Simulation summary

## amorphous InGaZnO4, O vacancy (charge +1; the missing O was bonded to 3 In and 1 Zn; nearest metals In at 1.8 Å, Zn at 1.9 Å, In at 2.5 Å, In at 2.6 Å and Ga at 3.5 Å)
LAK on r2SCAN geometries results
remark: not checked against measurements; a learned potential made the glass; this form is never the stable one in HSE06
second-moment width √M_2 of the full In, Ga and H ESR hyperfine envelope: 308.5 mT
overall ESR hyperfine broadening from In, Ga and H nuclei (standard deviation σ, single dominant nucleus excluded): 5.5 mT
spin delocalization (participation ratio, fraction of the ~170-atom cell): 0.042

## gaseous CuCl(C2H4), name: chloro(ethylene)copper
binary-encounter-Bethe (BEB) theory on Hartree-Fock orbitals with an ωB97M-V threshold results
remark: not checked against measurements; Hartree-Fock's electronic state may differ from DFT's
total electron ionization cross section at 10 eV: 0.128 Å²
total electron ionization cross section at 12 eV: 0.770 Å²
total electron ionization cross section at 15 eV: 1.90 Å²
total electron ionization cross section at 20 eV: 3.90 Å²
total electron ionization cross section at 30 eV: 6.98 Å²
total electron ionization cross section at 50 eV: 9.90 Å²

## sigma-3 asymmetric tilt grain boundary (110)/(114) with tilt axis [1-10] in fcc Al
PBEsol + Landauer transport results
remark: the same calculation in r2SCAN missed its lab check
ASR (area-specific resistance): 0.228 fΩ m²
electron reflection coefficient R (mean), (110) side incidence: 23.5 %
electron reflection coefficient R (mean), (114) side incidence: 27.2 %
Landauer conductance per unit area: 1.110 ×10¹⁵ S/m²

## trigonal SiO2 (space group P3121), α-quartz structure, in uniaxial strain normal to (11-20), lateral lattice held
DFT-r2SCAN results
E_strain at tensile strain ε = 30%: 490.7 meV/atom
E_strain at tensile strain ε = 30.8%: 516.6 meV/atom
E_strain at tensile strain ε = 31.5%: 541.9 meV/atom
E_strain at tensile strain ε = 32.2%: 564.8 meV/atom
E_strain at tensile strain ε = 33%: 585.3 meV/atom
E_strain at tensile strain ε = 33.8%: 603.6 meV/atom

## clean (110) surface of tungsten, C atom (in C2H5Zn; bonded to 2 H, C and Zn) of reacted ZnEt2 (split into C2H5Zn (on W) and C2H5 (on W)), coverage 0.88 per nm²
PBEsol ΔSCF on r2SCAN+rVV10 geometries results
remark: its lab check passed, but had no case like this; other products may be lower
binding energy of the C 1s photoemission line (zero at the Fermi level, calibrated using one measured line): 283.29 eV

## surface reaction CH4* → CH3* + H* on the Si-terminated MnP-type RhSi(011) surface (axes b < a < c)
harmonic transition-state theory on r2SCAN+rVV10//rev-vdW-DF2 results
remark: the same calculation in rev-vdW-DF2 missed its lab check on barriers
200 °C forward rate constant, log10(k/s⁻¹): -0.3
300 °C forward rate constant, log10(k/s⁻¹): 1.5
400 °C forward rate constant, log10(k/s⁻¹): 2.8
log10 k_b (s⁻¹ per site, unit coverages) at 300 °C: -0.5
log10 of the reaction probability per incident gas molecule at 300 °C: -9.6

## cubic IrAl (space group Pm-3m), freestanding 0.78 nm thick membrane with (111) surface orientation, made, 9 atomic layers, both faces Al-terminated, 300 K, current along [10-1]
PBEsol on rescaled r2SCAN geometries results
remark: not checked against measurements
ballistic conductance divided by width (G_b/W): 6.07 G₀/nm
conductance per unit cross-section in the ballistic limit: 0.606 ×10¹⁵ S/m²
area-normalized ballistic conductance relative to bulk: 1.89
fraction of bulk conductivity at the same constant scattering time: 1.59

## Sn adatom on a free-standing 1H-WSe2 monolayer with a nearest-neighbour Se divacancy in the top layer, where it lands from above
r2SCAN+rVV10 results
Bader charge on the Sn atom: 0.33 e
Hirshfeld spin population of Sn, N↑ − N↓: 0.00 μB
net magnetic moment (spin): 0 μB
shortest Sn–W interatomic distance: 2.91 Å

## bare ruthenium(0001), reaction Ru(tmm)(CO)3 → Ru(tmm)(CO)2* + CO* (Ru(tmm)(CO)3 = tricarbonyl(trimethylenemethane)ruthenium) at a full inhibitor layer of ethanol (bound by EtOH → C2H5O* + ½ H2; 5.7 per nm²), 1.57 nm² cell
optB88-vdW//r2SCAN+rVV10 results
remark: not checked against measurements; the inhibitors move aside, over an unknown barrier
reaction energy to the adsorbed products, relative to the separated reactants: -1.19 eV

## cubic Ir (space group Fm-3m), freestanding 0.68 nm thick membrane with (110) surface orientation, made, 5 atomic layers, with 9.5 O atoms/nm² adsorbed in an ordered layer on the top face
PBEsol on rescaled r2SCAN geometries results
remark: this method missed its lab check on elements' work functions
work function Φ averaged over both faces: 6.04 eV

## polar orthorhombic (Pca21) ZrO2 with Ce on 12.5% of the cation sites, (111) film at -2% biaxial strain, one quasi-random Zr28Ce4O64 cell
r2SCAN+rVV10 results
density (ρ): 6.286 g cm⁻³
effective frequency of the polar phonons: 292 cm⁻¹

## hydroxylated monoclinic HfO2(-111), with 2.3 terminal OH and 2.3 bridging OH per nm², band of the torsion of OH bonded to Hf (the lower in wavenumber of 2 such; one mode per cell) at the reacting site after the step O-H* + HfI4 → O-HfI3* + HI, 1.3 nm² cell
r2SCAN+rVV10 results
remark: such values missed their lab check in r2SCAN+rVV10; the product may have lower forms; less sure, as it couples to atoms that were held
harmonic wavenumber: 479 cm⁻¹
harmonic frequency with H replaced by D: 355 cm⁻¹

## Ti(HBr)(NH2)Br3* formation from Ti(NH3)Br4* on N/Ti-terminated TiN(100)
rev-vdW-DF2 results
remark: this method puts whole depositions too far uphill; a bond is so stretched that an adsorbate may be little more than its pieces
reaction energy with each species adsorbed separately: 1.32 eV

## O vacancy with added F near the interface of Al2O3 on As-terminated In0.5Ga0.5As(001), 1.0 Å into the amorphous Al2O3 from interface 1, the upper As-terminated (001) face of In0.5Ga0.5As against Al2O3
HISS results
remark: one site in one model; includes a wider rearrangement of the stack; not checked against measurements
F binding energy E_b (free-atom reference, E_F at the In0.5Ga0.5As VBM, positive = bound): 5.25 eV
binding energy relative to an isolated F atom with the Fermi level at midgap of In0.5Ga0.5As (positive = bound): 4.83 eV
energy cost of removing the bound F as a free atom with E_F at the conduction band edge of In0.5Ga0.5As: 4.41 eV

## β-Ga2O3, native oxygen interstitial, charge -1, spin 1/2, about Ci symmetry, nucleus: O with 2 Ga at 2.00 Å and 2 O at 2.13 Å, part of the defect and with the most spin
PBEsol on HSE06 geometries results
remark: this charge is never the stable one
isotropic hyperfine interaction with the oxygen-17 nucleus: -27.8 MHz
b(¹⁷O) in A∥ = a + 2b: -98.4 MHz
eQV_zz/h at the ¹⁷O nucleus: -7.70 MHz
net spin within the atom's Voronoi cell: 0.597 electrons

## amorphous In-Ga-Zn-O (In:Ga:Zn = 2:1:2), Zn atom (bonded to 3 O; to 4 O without the defect; 2.66 Å from the defect) at an O vacancy (charge +2; the missing O was bonded to 1 In and 3 Zn; nearest metals Zn at 1.8 Å, Zn at 2.7 Å, In at 3.1 Å, Zn at 3.5 Å and Ga at 3.6 Å)
HSE06 on r2SCAN geometries results
remark: such values missed their lab check; a learned potential made the glass; includes a lasting rearrangement of the glass
⁶⁷Zn quadrupolar coupling constant C_Q: 48.5 MHz

## gas-phase reaction e + SiH3I → SiH2I + H⁺ + 2e
B2GP-PLYP-D3(BJ)//ωB97X-D3(BJ) results
remark: not checked against measurements
thermochemical threshold E_th(0 K): 17.29 eV

## interstitial N2 in amorphous In-Zn-O (In:Zn = 2:1), at a site beside a void where it rests at charge 0 as an N2 molecule, with N bonded to no metal, and N bonded to no metal, Fermi level at the conduction band minimum, against N2 gas
DFT-r2SCAN results
remark: a learned potential made the glass; not checked against measurements; without dispersion; one site in one model; includes a lasting rearrangement of the glass
energy of formation for charge state 0: 1.36 eV

## the gas-phase dissociative electron attachment e⁻ + GeOI2 → GeI2⁻ + O
CCSD(T)//ωB97X-D3(BJ) results
remark: not checked against measurements
thermochemical threshold E_th(0 K): 1.78 eV

## gas-phase dissociative ionization e⁻ + tBu → Me2C=CH2⁺ + H + 2 e⁻, parent molecule: tert-butyl radical
r2SCAN-D4//ωB97X-D3(BJ) results
remark: not checked against measurements
thermochemical threshold E_th(0 K): 10.48 eV

## polar orthorhombic (Pca21) Hf0.5Zr0.5O2 with Ce on 6.25% of the cation sites, (001) film at +3% biaxial strain, one quasi-random Hf15Zr15Ce2O64 cell
DFT-r2SCAN results
remark: not checked against measurements
unit-cell dimension a: 5.445 Å
b lattice parameter: 5.231 Å
lattice constant c: 5.032 Å

## ZrO2:Y,Ga (P21/c monoclinic), Y on 3.12% and Ga on 3.12% of cation sites, compensating vacancies on 1.56% of O sites, stress-free, one quasi-random Zr30YGaO63 cell
HSE06 on r2SCAN+rVV10 geometries results
remark: not checked against measurements
computed energy gap (counting any defect levels): 5.25 eV

## H2S over fluorinated c-In2O3(111) (bixbyite, 3.4 F_br per nm²), coverage 0.56 per nm², reacted: split into SH (on In) and H (on O), 1 S-H bond opened
rev-vdW-DF2//r2SCAN+rVV10 results
remark: not checked against measurements; other products may be lower
adsorption energy of the reacted state relative to the gas-phase molecule (negative if exothermic): -0.88 eV

## an extra Zn atom in amorphous LaAlO3, charge +2, mean over cells
DFT-r2SCAN results
remark: a learned potential made the glass
Bader atomic charge of Zn at the migration starting point: 1.28 e
total spin moment at the initial state (IS) of the hop: 0 μB
nearest-neighbour distance of Zn in the initial state of migration: 1.92 Å
E_strain of the glass (initial state of migration): 3.63 eV

## gas-phase reaction HfCpCl3 + B(OH)(OSiH3)2 → Hf(OB(OSiH3)2)CpCl2 + HCl, second reactant: a molecular model of boron's hydroxyl; surface modeled: silica
ωB97M-V//ωB97X-D3(BJ) results
transmission coefficient κ (Eckart tunneling, highest TS, 100 °C): 1.1
transmission coefficient κ (Eckart tunneling, highest TS, 200 °C): 1
transmission coefficient κ (Eckart tunneling, highest TS, 300 °C): 1
transmission coefficient κ (Eckart tunneling, highest TS, 400 °C): 1

## La–Sc co-doped polar o-phase HfO2 (Pca2_1) with La on 3.12% and Sc on 3.12% of cation sites, compensated by vacancies on 1.56% of O sites, stress-free, one quasi-random Hf30LaScO63 cell, uniform polarization reversal with the polar and spacer layers swapping roles
HSE06 on r2SCAN+rVV10 geometries results
remark: not checked against measurements; may be too low, as this method's own top may lie elsewhere; another path to the same state is lower
transition-state energy for polarization switching, relative to the initial polar state: 49.5 meV per formula unit

## single-atom F adsorbate on free-standing penta-PdS2 monolayer
r2SCAN+rVV10 results
remark: not checked against measurements
defect formation energy in the neutral charge state, with the chemical potential set by F2 gas: -1.11 eV

## gas-phase ion-pair formation e⁻ + AsH2(OtBu) → AsH2⁻ + OtBu⁺ (rearranged) + e⁻
ωB97M-V//ωB97X-D3(BJ) results
remark: not checked against measurements
thermochemical threshold E_th(0 K): 7.41 eV

## gas-phase dissociation Sb(OMe) → Sb + OCH3
PBE0-D3(BJ)//ωB97X-D3(BJ) results
remark: not checked against measurements
bond dissociation energy D_0: 2.38 eV

## neutral Si–N bond hydrolysis in Si(OH)3–NHBH2 (SiBN cluster model) in water, 3 further explicit waters, in pure water, an alternative to the lowest path found, direct path with no adduct
ωB97M-V/C-PCM//B3LYP-D4 results
remark: this method missed its lab check; ωB97M-V's Si-N barriers are far below those from measured etch rates
overall free-energy barrier ΔG‡ (25 °C, largest climb from the reactants or any earlier minimum): 124.1 kJ mol⁻¹

## amorphous In-Ga-Zn oxide (In:Ga:Zn = 3:1:2), Zn atom (bonded to 4 O; 3.58 Å from the defect) at an O vacancy (charge 0; the missing O was bonded to 2 In and 1 Ga; nearest metals Ga at 1.5 Å, In at 1.8 Å, In at 2.5 Å, Ga at 3.4 Å and Zn at 3.5 Å)
HSE06 on r2SCAN geometries results
remark: such values missed their lab check; a learned potential made the glass; the sign means little, as η is near 1
⁶⁷Zn quadrupolar coupling constant C_Q: 19.0 MHz

## perovskite SrTiO3 with 1 Ti replaced by Al and 1 O by F in a supercell of 4 formula units, lowest arrangement found, stress-free, space group P4, pseudocubic axes a ≤ b ≤ c, single domain at 0 K and fixed strain
DFT (LDA) results
remark: the same calculation in r2SCAN+rVV10 missed its lab check; a very soft mode makes the permittivity uncertain along one axis; omits the quantum motion that keeps real SrTiO3 non-polar
average static permittivity ⟨ε_s⟩: 83.4
static ε_r (E ∥ a): 90.4
static ε_r along b: 90.4
static permittivity parallel to the c axis: 69.6